First-principles data

Q: What does DFT (r2SCAN) give for rhombohedral K2HfB6O12 (R-3)?
A: The net moment is 0.00 μB per atom.